First-principles data

In₂CdCu₂Se₅ (Cm, No. 8)
functional: r2SCAN meta-GGA
remark: without scattering by electrons
lattice thermal conductivity along a at 300 K by the Boltzmann equation in r2SCAN: 4.77 W/(m K)
lattice thermal conductivity along b at 300 K by the Boltzmann equation in r2SCAN: 5.15 W/(m K)
lattice thermal conductivity along c at 300 K by the Boltzmann equation in r2SCAN: 4.61 W/(m K)
mean lattice thermal conductivity with one isotope of each element at 300 K by the Boltzmann equation in r2SCAN: 4.87 W/(m K)
lattice thermal conductivity in its best direction at 300 K by the Boltzmann equation in r2SCAN: 5.15 W/(m K)

Al₃MnTa₂ (R3̄m, No. 166)
functional: r2SCAN meta-GGA
bulk modulus: 161 GPa

Pd₃Te₂Se₆ (R3̄, No. 148)
functional: r2SCAN meta-GGA
energy of formation: -0.21 eV per atom

Mn₈Ge (Fmmm, No. 69)
functional: r2SCAN meta-GGA
volume: 14.8 Å³ per atom

Ta5Se2 (I4/mmm)
functional: r2SCAN meta-GGA
ratio of the second-greatest to the greatest of the three principal plasma energies: 1
share of sunlight that a flat surface absorbs: 47 %
transmittance of daylight through a film 10 nm thick: 27 %
plasmonic quality −ε1/ε2 at 633 nm: 0.00
reflectance at 633 nm: 51 %
contrast of the reflectance between polarisations at 633 nm: 6 points

Cd₂P₃Cl (C2/c, No. 15)
functional: HSE06 hybrid DFT
lattice thermal conductivity along a at 300 K by the Boltzmann equation in HSE06: 2.60 W/(m K)
lattice thermal conductivity along b at 300 K by the Boltzmann equation in HSE06: 1.82 W/(m K)
lattice thermal conductivity along c at 300 K by the Boltzmann equation in HSE06: 2.88 W/(m K)
free path beyond which half of the heat is carried at 300 K by the Boltzmann equation in HSE06: 53.5 nm
mean lattice thermal conductivity with one isotope of each element at 300 K by the Boltzmann equation in HSE06: 2.41 W/(m K)
share of the heat-carrying phonons' scattering that is by four-phonon collisions at 300 K by the Boltzmann equation in HSE06: 20.9 %

Y2Ni2In (P4/mbm), (100) surface, no spin
functional: r2SCAN meta-GGA
work function: 3.05 eV

(001)-oriented CeTl₂Se₃ surface (P2₁/m, No. 11)
functional: r2SCAN+rVV10
surface energy: 0.25 J/m²

(101)-oriented ZnBeGe₂As₄ surface (I4̄, No. 82)
functional: r2SCAN meta-GGA
surface energy: 0.81 J/m²

GaCo₄Fe₇ (P4/mmm, No. 123), double counting: fixed, bands: r2scan, kelvin: 600
functional: r2SCAN+DMFT at 600 K with a fixed double counting, paramagnetic, with an assumed rate for phonons
resistivity at 600 K by DMFT: 111 μΩ cm
paramagnet's Seebeck coefficient at 600 K by DMFT: -6 μV/K

Li₂SiSe₃ (Cc, No. 9)
functional: derived from AMSET without the carriers' screening of phonons (r2SCAN's bands fitted to HSE06's, with spin-orbit coupling), and from the phonons' Boltzmann equation (r2SCAN+rVV10)
peak figure of merit with electrons at 600 K for the lattice scaled from 300 K: 0.186

CuZn2InSe4 (I-42m), temperature: 300
functional: DFT (PBEsol)
lattice thermal conductivity in its best direction at 300 K by the Boltzmann equation in PBEsol: 9.31 W/(m K)
mean lattice thermal conductivity with one isotope of each element at 300 K by the Boltzmann equation in PBEsol: 9.40 W/(m K)
share of the heat-carrying phonons' scattering that is by four-phonon collisions at 300 K by the Boltzmann equation in PBEsol: 16.2 %
free path beyond which half of the heat is carried at 300 K by the Boltzmann equation in PBEsol: 153.6 nm
lattice thermal conductivity along a at 300 K by the Boltzmann equation in PBEsol: 9.31 W/(m K)
lattice thermal conductivity along b at 300 K by the Boltzmann equation in PBEsol: 9.31 W/(m K)

ilmenite-type MnZnO₃
functional: r2SCAN+rVV10
bulk modulus: 202 GPa

Ta2NiAs (P21/m), (11-2) surface, no spin
functional: DFT (PBEsol)
work function: 4.46 eV

Sn₂Ti₃O₁₀ (Cmm2, No. 35)
functional: HSE06 hybrid DFT
calculated least direct gap: 3.40 eV
calculated band gap with spin-orbit coupling: 3.41 eV

AgGa3As2Se2 (P-4m2)
functional: r2SCAN+rVV10, from the elastic constants
longitudinal sound speed of a polycrystal: 4.32 km/s
shear sound speed of a polycrystal: 2.22 km/s
Debye temperature from the elastic constants: 256 K